VMnB [P-62m] by PBE => heat of formation -0.6 eV per atom
Co10AsO16 [P2/m] by r²SCAN+U => D_calc 5.78 g cm⁻³, E_hull (compound itself excluded from the hull) 65 meV per atom, density of states at the Fermi energy 0.27 per eV per atom
CsNiFeF6 [Imma] by r²SCAN+U => D_calc 4.30 g cm⁻³, E_hull (compound itself excluded from the hull) -18 meV per atom
Hf3Os3BeSi2 [P-62m] by r2SCAN => heat of formation -0.9 eV per atom
Ca3Bi2 [P-3m1] by r²SCAN+rVV10 => calculated bandgap 1.0 eV
RbSc2I2F5 [I4/mmm] by r²SCAN+rVV10 => magnetic moment 0.0 μB/atom
Gd4CH2Se3 [P6_3/mmc] by PBE => D_calc 7.76 g cm⁻³, E_hull (compound itself excluded from the hull) 20 meV per atom, E_coh 4.81 eV per atom
BaLu2F8 [C2/m] by r²SCAN+U, at the ground state's structure => predicted position of the Eu(II) 5d state below the host CB edge 1.01 eV
CsPbBiBr6 [P2_1], gap: HSE06, wavelength: 589, thickness: 500 by r²SCAN+rVV10 with independent particles and HSE06's gap, where absorption reaches 1 per μm (remark: by direct transitions alone, 0.09 eV above the indirect gap) => photon energy at which the absorption coefficient reaches 1 μm⁻¹ 3.90 eV
LiBaPO4 [P6_3] by r2SCAN => volume 14 A^3/atom
K2MgSbI [P4/nmm] by DD-RSH-CAM with spin-orbit coupling => calculated bandgap 2.2 eV
NiFe2O4 [Cmc2_1] by r²SCAN+U => D_calc 5.29 g cm⁻³ [experimental value: NiFe2O4 (Fd-3m): density 5.38 g/cm³ (theoretical (fully dense) density)]